DFT results

Calculations on F2LaLuS2 (space group C2/m, #12) with HSE06 (remark: doubtful: it includes the strain energy of another functional's geometry) yield an energy of mixing ΔE_mix (reference states: LaSF and LuSF, both in space group P63/mmc) of 20.84 meV atom⁻¹.